Relaxed structures from a DFT study of interstitial H near the interface of SiO2 on relaxed Si0.25Ge0.75(001)

They can include metastable forms and reference structures, such as a clean host or a free molecule. Learned potentials proposed many of the starting structures, and made any amorphous part.

A periodic cell (Ge70H5O72Si66, charge +1), relaxed in r2SCAN:
213
Lattice="11.2212 0 0 0 11.2212 0 0.0683 0.5976 30.4881" pbc="T T T"
H 2.728 8.467 0.003
O 3.684 0.186 0.087
O 10.663 5.577 0.176
O 11.128 0.223 0.442
Ge 6.79 1.198 0.494
Ge 1.744 7.402 0.481
O 5.276 9.427 0.531
Si 0.826 1.525 0.716
Si 4.844 4.803 0.739
Si 6.67 6.435 0.705
H 3.345 2.592 0.768
Si 9.649 4.529 0.891
Si 10.063 10.297 0.888
Si 3.054 1.193 1.228
Si 5.849 8.428 1.702
Ge 2.939 5.786 1.882
Ge 5.783 2.951 1.979
Ge 0.123 8.568 1.961
Ge 8.35 0.158 2.082
Ge 11.012 3.034 2.145
Ge 8.306 5.803 2.299
Ge 4.217 1.585 3.307
Ge 1.462 4.39 3.328
Ge 4.314 7.257 3.279
Ge 7.033 9.805 3.347
Ge 9.859 7.246 3.47
Ge 9.69 1.591 3.553
Ge 7.083 4.238 3.612
Ge 1.289 9.778 3.669
Si 2.849 2.987 4.728
Ge 5.577 11.286 4.704
Ge 5.585 5.75 4.802
Ge 0.042 5.756 4.795
Si 2.986 8.595 4.806
Ge 11.179 0.163 4.883
Si 8.47 8.607 4.85
Si 8.444 2.952 5.029
Ge 6.965 1.509 6.201
Ge 1.469 1.608 6.162
Si 4.168 4.362 6.162
Si 9.873 4.375 6.245
Ge 1.434 7.228 6.154
Ge 7.06 7.161 6.175
Si 4.243 9.986 6.214
Si 9.779 9.965 6.266
Ge 8.41 0.15 7.631
Ge 2.842 0.16 7.587
Ge 0.046 2.984 7.601
Ge 5.565 2.975 7.573
Ge 2.831 5.77 7.58
Ge 8.461 5.763 7.606
Ge 5.643 8.593 7.578
Ge 11.231 8.604 7.607
Ge 4.198 1.589 9.042
Ge 9.836 1.583 9.015
Ge 7.039 4.335 9.002
Ge 1.434 4.374 9.032
Ge 4.218 7.198 8.998
Ge 9.818 7.193 9.043
Ge 1.445 9.98 9.034
Ge 7.029 9.96 9.05
Si 2.84 3.006 10.426
Si 8.464 2.977 10.4
Ge 11.209 5.744 10.434
Ge 5.605 5.753 10.398
Si 2.848 8.586 10.414
Si 8.427 8.597 10.422
Ge 5.621 11.388 10.443
Ge 11.232 11.381 10.441
Ge 1.446 1.625 11.816
Ge 7.079 1.61 11.811
Si 9.806 4.335 11.801
Si 4.206 4.375 11.792
Ge 1.444 7.162 11.781
Ge 7.016 7.189 11.788
Si 4.221 9.966 11.782
Si 9.795 9.969 11.766
Ge 11.169 8.55 13.106
Ge 11.229 3.018 13.239
Ge 5.652 3.063 13.179
Ge 2.816 5.722 13.223
Ge 8.41 5.733 13.161
Ge 5.577 8.579 13.206
Ge 2.893 11.399 13.168
Ge 8.474 11.375 13.205
Ge 1.373 9.971 14.428
Ge 4.333 1.615 14.592
Ge 9.822 7.095 14.569
Ge 4.129 7.193 14.648
Ge 7.073 9.928 14.592
Ge 9.829 1.613 14.653
Ge 1.439 4.35 14.746
Ge 6.989 4.473 14.701
Si 8.498 8.539 15.942
Si 2.655 8.61 15.916
Si 8.418 3.034 16.001
Ge 0.07 11.359 15.965
Ge 5.746 11.372 16.009
Si 2.881 2.881 16.058
Ge 11.229 5.824 16.147
Ge 5.553 5.929 16.154
Ge 3.759 10.378 17.039
Si 2.032 0.87 17.131
Si 10.296 9.527 17.124
Si 0.825 7.851 17.247
Si 7.207 1.558 17.345
Si 4.262 4.306 17.401
Si 7.045 7.401 17.433
Ge 9.893 4.218 17.506
H 10.912 3.17 17.976
O 8.419 0.913 18.28
O 7.725 6.284 18.389
O 3.281 5.096 18.498
O 6.472 8.565 18.453
H 3.958 10.018 18.506
Si 5.548 2.671 18.56
O 9.885 9.956 18.663
O 1.849 0.811 18.787
O 1.031 7.728 18.89
O 4.354 1.624 18.99
Si 8.874 5.53 19.237
Si 8.994 11.099 19.389
O 0.87 5.242 19.637
Si 2.911 1.601 19.726
O 2.255 3.057 19.838
Si 2.358 4.641 19.756
O 9.937 6.651 19.756
O 6.272 3.149 19.927
Si 0.32 6.734 19.955
Si 6.631 9.177 19.951
O 7.682 10.397 20.035
O 9.941 0.637 20.484
O 8.153 4.863 20.532
O 5.183 9.702 20.484
Si 6.72 4.26 20.996
O 5.553 5.38 21.026
O 7.125 8.022 20.993
O 3.161 1.007 21.189
O 2.952 5.14 21.158
O 3.984 7.503 21.278
O 0.677 7.203 21.451
Si 4.213 5.962 21.704
Si 4.402 8.998 21.73
Si 10.531 11.492 21.962
O 3.096 9.821 22.182
O 9.993 9.991 22.195
O 0.923 11.447 22.185
O 6.89 3.501 22.399
Si 2.531 11.337 22.369
Si 6.906 7.998 22.602
O 5.524 8.819 22.915
Si 0.483 6.904 23.022
O 9.916 1.29 23.051
O 6.813 6.476 23.125
O 10.941 5.495 23.256
O 4.2 5.79 23.311
O 8.134 8.631 23.389
Si 9.641 9.137 23.507
O 10.755 8.008 23.699
O 3.078 0.634 23.802
O 1.894 6.926 23.789
Si 6.575 3.047 23.912
O 5.223 2.174 24.01
Si 9.384 1.987 24.409
O 7.774 2.093 24.415
O 9.996 3.46 24.5
Si 3.178 6.252 24.479
Si 10.125 5.048 24.579
Si 7.1 5.904 24.618
O 8.698 5.779 24.742
Si 4.103 1.351 24.833
O 6.463 4.42 24.786
O 9.637 10.031 24.819
O 2.793 4.956 25.35
O 3.885 7.346 25.431
O 9.853 1.182 25.736
O 3.238 2.397 25.702
O 6.491 6.967 25.69
O 10.963 5.47 25.896
O 4.798 11.535 25.88
Si 10.241 10.865 26.019
O 0.635 10.683 26.125
Si 3.228 3.833 26.415
Si 5.151 7.559 26.414
O 5.189 9.122 26.828
O 4.652 4.157 27.105
Si 4.557 10.576 27.17
O 9.604 10.286 27.397
O 2.952 10.526 27.432
Si 10.7 5.204 27.458
Si 1.43 11.023 27.503
O 2.177 3.797 27.619
O 1.214 1.378 27.746
O 10.835 3.609 27.77
O 4.976 6.696 27.779
O 9.217 5.714 27.892
Si 1.001 2.893 28.22
Si 5.243 5.158 28.216
O 6.819 4.794 28.324
O 0.591 6.057 28.29
O 5.237 11.123 28.558
Si 10.335 9.738 28.726
O 0.669 10.234 28.707
O 10.397 8.138 28.899
Si 8.084 5.506 29.02
Si 0.23 7.058 29.513
O 4.562 4.964 29.674
O 7.53 6.888 29.72
H 7.637 2.378 29.812
O 1.069 2.952 29.82
O 9.504 10.319 29.987
O 8.724 4.556 30.193
Si 5.216 11.412 30.167

A periodic cell (Ge70H5O72Si66, charge +1), relaxed in HSE06:
213
Lattice="11.2212 0 0 0 11.2212 0 0.0683 0.5976 30.4881" pbc="T T T"
O 10.557 5.6 0.135
O 0.024 0.23 0.472
Ge 6.688 1.167 0.483
Ge 1.684 7.402 0.473
O 5.317 9.331 0.512
O 3.554 11.16 0.488
Si 0.693 1.661 0.698
Si 4.797 4.82 0.711
Si 6.651 6.403 0.718
Si 9.566 4.575 0.903
Si 10.095 10.32 0.868
H 1.975 1.398 1.632
Si 5.869 8.375 1.727
Ge 5.713 2.941 1.911
Ge 2.92 5.81 1.871
Si 2.979 0.218 1.999
Ge 8.342 0.169 2.028
Ge 0.105 8.583 1.964
Ge 10.94 3.129 2.171
Ge 8.261 5.81 2.35
Ge 1.495 4.393 3.332
Ge 4.313 7.246 3.299
Ge 7.072 9.79 3.335
Ge 1.548 9.968 3.348
Ge 4.308 1.613 3.406
Ge 9.692 1.563 3.538
Ge 9.88 7.25 3.457
Ge 7.028 4.186 3.599
Ge 5.662 11.275 4.748
Ge 0.051 0.137 4.769
Si 2.852 2.981 4.769
Ge 5.581 5.731 4.806
Ge 0.055 5.754 4.794
Si 2.941 8.604 4.764
Si 8.501 8.598 4.848
Si 8.448 2.934 5.007
Ge 1.489 7.21 6.138
Ge 7.032 1.483 6.236
Ge 1.461 1.584 6.154
Si 4.188 4.353 6.186
Si 9.879 4.364 6.219
Ge 7.077 7.154 6.157
Si 4.248 9.961 6.175
Si 9.871 9.971 6.189
Ge 0.047 2.973 7.586
Ge 5.599 2.953 7.571
Ge 2.836 5.762 7.579
Ge 8.476 5.753 7.59
Ge 0.044 8.584 7.572
Ge 5.65 8.579 7.555
Ge 8.496 11.337 7.613
Ge 2.866 11.365 7.564
Ge 4.218 1.57 9.03
Ge 9.869 1.567 9.019
Ge 7.066 4.325 8.997
Ge 1.453 4.353 9.02
Ge 4.24 7.185 8.99
Ge 9.845 7.188 9.017
Ge 7.068 9.942 9.012
Ge 1.469 9.961 9.014
Si 2.857 2.988 10.412
Si 8.485 2.963 10.393
Ge 5.627 5.744 10.389
Ge 11.228 5.733 10.414
Si 2.873 8.575 10.401
Si 8.448 8.579 10.405
Ge 0.047 11.366 10.434
Ge 5.655 11.368 10.415
Si 9.819 9.953 11.747
Ge 1.479 1.605 11.814
Ge 7.098 1.593 11.797
Si 9.831 4.323 11.785
Si 4.226 4.36 11.775
Ge 1.465 7.15 11.766
Ge 7.042 7.176 11.78
Si 4.251 9.954 11.762
Ge 11.192 8.537 13.093
Ge 0.03 3.006 13.223
Ge 5.67 3.049 13.164
Ge 2.839 5.709 13.209
Ge 8.435 5.718 13.151
Ge 5.597 8.568 13.196
Ge 2.925 11.38 13.16
Ge 8.499 11.36 13.188
Ge 1.402 9.954 14.419
Ge 4.354 1.603 14.583
Ge 9.849 1.6 14.639
Ge 9.845 7.086 14.557
Ge 4.146 7.185 14.64
Ge 7.097 9.918 14.58
Ge 1.457 4.342 14.732
Ge 7.009 4.456 14.686
Si 8.52 8.526 15.929
Si 2.668 8.595 15.919
Ge 0.097 11.348 15.944
Si 2.896 2.87 16.038
Si 8.438 3.019 15.99
Ge 5.769 11.366 15.998
Ge 11.248 5.816 16.136
Ge 5.576 5.916 16.139
Ge 3.779 10.373 17.025
Si 2.055 0.864 17.116
Si 10.32 9.519 17.102
Si 7.22 1.556 17.341
Si 0.836 7.839 17.252
Si 4.271 4.296 17.377
Si 7.072 7.384 17.421
Ge 9.919 4.201 17.49
H 10.938 3.154 17.965
O 8.418 0.913 18.289
O 7.761 6.269 18.369
O 6.499 8.543 18.445
Si 5.549 2.67 18.538
O 3.301 5.082 18.484
H 3.979 10.015 18.494
O 9.902 9.961 18.634
O 1.867 0.818 18.772
O 1.021 7.714 18.898
O 4.364 1.614 18.962
Si 8.892 5.502 19.224
Si 9.014 11.091 19.373
O 0.901 5.234 19.646
Si 2.931 1.601 19.71
Si 2.389 4.636 19.748
O 2.282 3.056 19.837
O 9.95 6.609 19.773
O 6.221 3.178 19.918
Si 6.657 9.161 19.936
Si 0.328 6.714 19.966
O 7.717 10.371 20.026
O 9.968 0.623 20.465
O 8.155 4.827 20.506
O 5.214 9.702 20.464
Si 6.712 4.268 20.981
O 5.588 5.426 21.044
O 7.135 8.009 20.986
O 2.995 5.136 21.145
O 3.188 1.019 21.177
O 3.981 7.523 21.246
O 0.666 7.173 21.472
Si 4.228 5.992 21.689
Si 4.421 9.008 21.704
Si 10.566 11.49 21.938
O 3.128 9.843 22.167
O 10.056 9.983 22.18
O 0.954 11.471 22.176
O 6.859 3.504 22.383
Si 2.561 11.354 22.358
Si 6.921 8.006 22.592
O 5.531 8.81 22.894
O 9.926 1.272 23.025
Si 0.492 6.924 23.052
O 6.868 6.499 23.155
O 4.207 5.859 23.299
O 10.998 5.508 23.353
O 8.138 8.685 23.351
Si 9.65 9.157 23.488
O 10.741 8.015 23.712
O 3.107 0.638 23.799
O 1.909 7.008 23.806
Si 6.576 3.06 23.899
O 5.22 2.205 24.044
Si 9.355 1.978 24.355
O 7.748 2.054 24.357
O 9.919 3.465 24.407
Si 3.198 6.325 24.472
Si 10.13 5.025 24.623
Si 7.145 5.929 24.645
Si 4.096 1.376 24.847
O 6.529 4.431 24.781
O 8.743 5.825 24.812
O 9.62 10.061 24.792
O 2.807 5.022 25.329
O 3.917 7.401 25.437
O 9.815 1.216 25.71
O 3.21 2.446 25.663
O 6.509 6.987 25.71
O 4.759 11.587 25.948
O 10.96 5.258 25.987
Si 10.201 10.901 25.992
O 0.593 10.741 26.094
Si 3.228 3.881 26.371
Si 5.175 7.598 26.43
O 5.213 9.162 26.875
O 4.644 4.19 27.075
Si 4.498 10.585 27.202
O 9.57 10.312 27.365
O 2.892 10.437 27.35
Si 1.409 11.018 27.462
O 2.176 3.845 27.578
Si 10.703 5.119 27.559
O 1.296 1.377 27.75
O 4.985 6.719 27.781
O 9.209 5.616 27.946
O 10.904 3.57 28.05
Si 5.218 5.174 28.208
Si 1.131 2.873 28.278
O 6.781 4.778 28.344
O 0.56 6.083 28.3
Si 10.306 9.769 28.691
O 0.641 10.246 28.662
O 4.993 11.164 28.664
O 10.345 8.174 28.881
Si 8.049 5.462 29.053
Si 0.165 7.087 29.505
O 4.507 4.975 29.65
H 7.448 2.302 29.723
O 7.521 6.856 29.739
O 1.449 2.846 29.873
O 9.527 10.42 29.943
O 8.65 4.514 30.247
Si 5.079 11.351 30.286
H 2.746 9.038 30.445

A periodic cell (Ge70H5O72Si66, net moment 1 μB), relaxed in HSE06:
213
Lattice="11.2212 0 0 0 11.2212 0 0.0683 0.5976 30.4881" pbc="T T T"
H 2.714 8.448 0
O 3.664 0.058 0.15
O 10.623 5.586 0.169
O 11.178 0.214 0.474
Ge 6.76 1.197 0.515
Ge 1.717 7.411 0.515
O 5.345 9.371 0.491
H 3.507 2.503 0.638
Si 0.861 1.528 0.732
Si 4.843 4.82 0.775
Si 6.678 6.419 0.758
Si 9.643 4.525 0.91
Si 10.093 10.3 0.903
Si 3.089 1.18 1.21
Si 5.856 8.413 1.723
Ge 2.931 5.8 1.907
Ge 5.761 2.953 2.003
Ge 0.138 8.603 2.014
Ge 8.36 0.167 2.075
Ge 11.022 3.034 2.149
Ge 8.323 5.791 2.341
Ge 4.192 1.584 3.319
Ge 1.457 4.397 3.348
Ge 4.291 7.285 3.305
Ge 7.041 9.81 3.347
Ge 9.877 7.268 3.468
Ge 1.474 9.987 3.495
Ge 9.694 1.595 3.564
Ge 7.068 4.232 3.63
Si 2.836 2.987 4.747
Ge 5.564 11.277 4.696
Ge 11.2 0.147 4.842
Ge 0.032 5.766 4.809
Ge 5.57 5.757 4.803
Si 2.914 8.609 4.806
Si 8.473 8.609 4.852
Si 8.439 2.947 5.036
Ge 6.964 1.489 6.196
Ge 1.443 1.601 6.158
Si 4.167 4.358 6.171
Si 9.868 4.373 6.245
Ge 1.457 7.209 6.166
Ge 7.058 7.165 6.169
Si 4.224 9.968 6.196
Si 9.808 9.976 6.234
Ge 2.839 0.158 7.572
Ge 0.039 2.982 7.602
Ge 5.571 2.965 7.565
Ge 2.818 5.755 7.586
Ge 8.456 5.763 7.602
Ge 5.634 8.592 7.568
Ge 11.234 8.595 7.589
Ge 8.419 11.354 7.616
Ge 4.193 1.585 9.033
Ge 9.829 1.577 9.008
Ge 7.039 4.332 8.998
Ge 1.435 4.36 9.039
Ge 4.214 7.192 8.991
Ge 9.819 7.198 9.033
Ge 1.443 9.975 9.021
Ge 7.031 9.955 9.038
Si 2.837 2.996 10.426
Si 8.461 2.974 10.396
Ge 11.206 5.743 10.425
Ge 5.601 5.752 10.39
Si 2.848 8.585 10.404
Si 8.423 8.592 10.417
Ge 5.619 11.383 10.43
Ge 11.232 11.377 10.43
Ge 1.449 1.613 11.814
Ge 7.075 1.605 11.802
Si 9.807 4.332 11.792
Si 4.205 4.371 11.783
Ge 1.442 7.162 11.773
Ge 7.016 7.183 11.784
Si 4.221 9.963 11.771
Si 9.796 9.965 11.756
Ge 11.17 8.549 13.098
Ge 11.229 3.015 13.228
Ge 5.65 3.06 13.17
Ge 2.817 5.721 13.214
Ge 8.411 5.728 13.155
Ge 5.574 8.576 13.2
Ge 2.894 11.388 13.164
Ge 8.474 11.371 13.193
Ge 1.377 9.965 14.427
Ge 4.332 1.61 14.583
Ge 9.827 1.609 14.642
Ge 9.821 7.098 14.56
Ge 4.125 7.195 14.646
Ge 7.075 9.926 14.584
Ge 1.438 4.351 14.734
Ge 6.988 4.465 14.691
Si 8.499 8.539 15.936
Si 2.648 8.606 15.922
Si 2.879 2.88 16.041
Si 8.418 3.027 15.993
Ge 0.074 11.36 15.952
Ge 5.747 11.373 16.001
Ge 11.227 5.826 16.134
Ge 5.558 5.927 16.144
Ge 3.755 10.383 17.031
Si 2.033 0.876 17.117
Si 10.299 9.531 17.112
Si 0.816 7.849 17.247
Si 7.204 1.56 17.343
Si 4.26 4.301 17.378
Si 7.052 7.396 17.426
Ge 9.9 4.211 17.487
H 10.918 3.165 17.969
O 8.403 0.924 18.299
O 7.744 6.284 18.375
Si 5.536 2.672 18.54
O 3.286 5.086 18.484
O 6.479 8.551 18.456
H 3.951 10.026 18.502
O 9.885 9.972 18.648
O 1.844 0.835 18.774
O 1.01 7.719 18.892
O 4.347 1.62 18.965
Si 8.877 5.51 19.221
Si 8.995 11.102 19.386
O 0.883 5.234 19.632
Si 2.914 1.606 19.712
Si 2.373 4.644 19.746
O 9.937 6.616 19.772
O 2.276 3.064 19.855
O 6.224 3.161 19.92
Si 6.637 9.172 19.945
Si 0.317 6.717 19.956
O 7.693 10.385 20.033
O 9.943 0.632 20.486
O 8.142 4.834 20.502
O 5.192 9.704 20.474
Si 6.708 4.256 20.982
O 5.565 5.395 21.044
O 7.124 8.027 20.998
O 2.969 5.164 21.138
O 3.172 1.008 21.172
O 4.001 7.521 21.298
O 0.671 7.178 21.456
Si 4.221 5.976 21.708
Si 4.418 9.018 21.731
Si 10.547 11.506 21.961
O 3.116 9.844 22.185
O 10.022 10.007 22.215
O 0.939 11.468 22.176
O 6.886 3.494 22.381
Si 2.545 11.357 22.363
Si 6.912 8.02 22.605
O 5.542 8.856 22.913
O 9.936 1.309 23.045
Si 0.482 6.899 23.029
O 6.808 6.506 23.139
O 10.945 5.495 23.285
O 4.186 5.794 23.31
O 8.147 8.652 23.374
Si 9.653 9.146 23.513
O 10.756 8.008 23.692
O 3.087 0.663 23.794
O 1.891 6.932 23.797
Si 6.582 3.051 23.896
O 5.239 2.172 24.005
Si 9.39 1.993 24.402
O 7.783 2.1 24.391
O 9.997 3.465 24.508
Si 3.176 6.259 24.485
Si 10.12 5.051 24.602
Si 7.098 5.914 24.62
O 8.693 5.781 24.739
Si 4.114 1.364 24.834
O 6.468 4.425 24.764
O 9.64 10.019 24.835
O 2.799 4.968 25.358
O 3.891 7.353 25.428
O 9.839 1.178 25.724
O 3.266 2.422 25.698
O 6.487 6.967 25.695
O 10.938 5.47 25.925
O 4.798 11.544 25.879
Si 10.238 10.868 26.026
O 0.631 10.699 26.117
Si 3.233 3.849 26.428
Si 5.151 7.568 26.418
O 5.187 9.133 26.816
O 4.642 4.183 27.132
Si 4.554 10.585 27.172
O 9.608 10.298 27.404
O 2.948 10.535 27.406
Si 10.686 5.206 27.491
Si 1.43 11.034 27.494
O 2.166 3.8 27.611
O 1.217 1.387 27.731
O 10.834 3.612 27.789
O 4.976 6.714 27.78
O 9.204 5.706 27.924
Si 1.001 2.895 28.23
Si 5.239 5.182 28.245
O 6.809 4.808 28.344
O 0.576 6.066 28.305
O 5.22 11.126 28.562
Si 10.343 9.752 28.734
O 0.676 10.242 28.691
O 10.401 8.156 28.895
Si 8.074 5.504 29.059
Si 0.218 7.069 29.532
O 4.56 5.01 29.698
H 7.562 2.388 29.805
O 1.083 2.942 29.822
O 7.522 6.879 29.76
O 9.529 10.355 29.985
O 8.71 4.544 30.218
Si 5.213 11.374 30.185

A periodic cell (Ge70H5O72Si66, charge -1), relaxed in HSE06:
213
Lattice="11.2212 0 0 0 11.2212 0 0.0683 0.5976 30.4881" pbc="T T T"
O 10.616 5.562 0.163
O 3.641 11.192 0.191
O 11.176 0.238 0.453
Ge 6.744 1.195 0.533
Ge 1.698 7.425 0.549
O 5.389 9.341 0.47
H 3.607 2.394 0.565
Si 0.876 1.536 0.749
Si 4.842 4.826 0.786
Si 6.68 6.412 0.776
Si 9.639 4.51 0.925
Si 10.122 10.302 0.924
Si 3.092 1.14 1.225
Si 5.858 8.401 1.737
Ge 2.928 5.802 1.915
Ge 5.761 2.963 2.012
Ge 8.368 0.169 2.077
Ge 0.204 8.672 2.094
Ge 11.014 3.02 2.172
Ge 8.333 5.794 2.355
Ge 4.188 1.595 3.318
Ge 4.268 7.3 3.323
Ge 7.043 9.812 3.35
Ge 1.724 10.231 3.253
Ge 1.452 4.397 3.357
Ge 9.895 7.294 3.448
Ge 9.708 1.566 3.595
Ge 7.07 4.232 3.637
Si 2.833 8.666 4.741
Ge 5.549 11.273 4.692
Si 2.824 2.979 4.757
Ge 0.022 5.777 4.807
Ge 5.56 5.759 4.8
Ge 0.041 11.285 4.761
Si 8.478 8.606 4.852
Si 8.439 2.937 5.039
Ge 1.409 1.573 6.133
Ge 1.468 7.224 6.141
Ge 6.957 1.482 6.193
Si 4.159 4.357 6.17
Si 9.865 4.373 6.24
Ge 7.053 7.167 6.162
Si 4.195 9.943 6.169
Si 9.83 9.99 6.204
Ge 2.832 0.155 7.549
Ge 0.037 2.974 7.59
Ge 5.565 2.961 7.56
Ge 2.806 5.762 7.571
Ge 8.45 5.763 7.595
Ge 5.621 8.594 7.553
Ge 11.229 8.59 7.571
Ge 8.426 11.345 7.596
Ge 4.182 1.577 9.021
Ge 9.822 1.576 8.997
Ge 7.035 4.329 8.991
Ge 1.433 4.356 9.026
Ge 4.208 7.191 8.98
Ge 9.816 7.2 9.022
Ge 1.439 9.971 9.005
Ge 7.029 9.953 9.021
Si 2.832 2.993 10.417
Si 8.457 2.971 10.39
Ge 11.201 5.74 10.413
Ge 5.595 5.751 10.381
Si 2.843 8.585 10.396
Si 8.417 8.59 10.408
Ge 5.615 11.38 10.416
Ge 11.228 11.373 10.417
Si 9.791 9.964 11.747
Ge 1.444 1.609 11.805
Ge 7.067 1.601 11.792
Si 9.804 4.332 11.785
Si 4.2 4.369 11.775
Ge 1.436 7.16 11.762
Ge 7.01 7.181 11.776
Si 4.218 9.962 11.764
Ge 8.407 5.728 13.149
Ge 11.165 8.548 13.091
Ge 11.225 3.012 13.221
Ge 5.644 3.057 13.164
Ge 2.812 5.721 13.206
Ge 5.569 8.575 13.194
Ge 2.889 11.386 13.158
Ge 8.469 11.369 13.186
Ge 1.373 9.962 14.424
Ge 4.326 1.609 14.579
Ge 9.823 1.607 14.636
Ge 9.816 7.099 14.555
Ge 4.12 7.194 14.641
Ge 7.071 9.925 14.58
Ge 1.433 4.35 14.727
Ge 6.983 4.463 14.685
Si 8.496 8.54 15.937
Si 2.643 8.604 15.922
Ge 0.07 11.359 15.949
Si 2.873 2.88 16.038
Si 8.412 3.024 15.988
Ge 5.744 11.372 15.999
Ge 11.224 5.828 16.129
Ge 5.554 5.927 16.14
Ge 3.751 10.383 17.03
Si 2.029 0.876 17.116
Si 10.296 9.533 17.113
Si 0.811 7.848 17.249
Si 7.202 1.559 17.343
Si 4.256 4.301 17.373
Si 7.048 7.396 17.425
Ge 9.895 4.213 17.479
H 10.91 3.17 17.973
O 8.398 0.93 18.312
O 7.738 6.288 18.383
Si 5.533 2.674 18.534
O 3.286 5.083 18.488
O 6.477 8.551 18.462
H 3.944 10.028 18.502
O 9.884 9.977 18.652
O 1.841 0.838 18.777
O 1.005 7.716 18.898
O 4.347 1.621 18.967
Si 8.874 5.507 19.217
Si 8.994 11.105 19.39
O 0.882 5.229 19.638
Si 2.914 1.605 19.712
Si 2.374 4.643 19.749
O 9.934 6.61 19.777
O 2.278 3.064 19.867
O 6.213 3.165 19.921
Si 6.637 9.172 19.948
Si 0.314 6.712 19.959
O 7.694 10.385 20.04
O 9.94 0.63 20.498
O 8.139 4.831 20.501
O 5.193 9.707 20.481
Si 6.704 4.257 20.981
O 5.564 5.4 21.048
O 7.124 8.03 21.004
O 2.968 5.168 21.141
O 3.173 1.006 21.173
O 4 7.524 21.302
O 0.665 7.169 21.461
Si 4.219 5.98 21.712
Si 4.419 9.021 21.737
Si 10.548 11.508 21.972
O 3.116 9.846 22.192
O 10.028 10.009 22.23
O 0.94 11.473 22.182
O 6.88 3.494 22.38
Si 2.547 11.361 22.369
Si 6.913 8.023 22.611
O 5.542 8.857 22.918
Si 0.479 6.891 23.036
O 9.939 1.311 23.056
O 6.813 6.509 23.143
O 10.947 5.487 23.298
O 4.185 5.798 23.314
O 8.145 8.663 23.38
Si 9.655 9.146 23.527
O 10.749 8 23.695
O 3.09 0.666 23.798
O 1.89 6.932 23.799
Si 6.578 3.054 23.897
O 5.239 2.172 24.007
Si 9.388 1.992 24.416
O 7.781 2.105 24.389
O 9.998 3.462 24.525
Si 3.176 6.262 24.492
Si 10.122 5.049 24.619
Si 7.098 5.917 24.627
O 8.692 5.778 24.743
Si 4.115 1.368 24.845
O 6.465 4.429 24.762
O 9.648 10.011 24.851
O 2.799 4.971 25.362
O 3.893 7.359 25.428
O 9.82 1.171 25.735
O 3.268 2.43 25.699
O 6.486 6.975 25.693
O 10.937 5.476 25.938
O 4.802 11.549 25.887
Si 10.235 10.866 26.048
O 0.63 10.719 26.128
Si 3.235 3.854 26.438
Si 5.15 7.574 26.425
O 5.186 9.14 26.815
O 4.646 4.192 27.133
Si 4.554 10.592 27.185
O 9.611 10.292 27.422
O 2.946 10.539 27.398
Si 10.689 5.21 27.509
Si 1.43 11.042 27.51
O 2.169 3.804 27.617
O 1.226 1.395 27.755
O 10.841 3.613 27.789
O 4.977 6.717 27.78
O 9.203 5.7 27.933
Si 1.006 2.904 28.254
O 6.814 4.812 28.339
Si 5.244 5.186 28.256
O 0.581 6.07 28.314
O 5.211 11.132 28.572
O 0.682 10.236 28.695
Si 10.349 9.744 28.758
O 10.406 8.147 28.899
Si 8.075 5.499 29.075
Si 0.224 7.066 29.556
O 4.564 5.016 29.702
H 7.532 2.367 29.804
O 1.087 2.973 29.84
O 7.52 6.874 29.769
O 9.544 10.35 30.006
O 8.705 4.531 30.227
Si 5.204 11.356 30.209
H 2.787 9.013 30.476
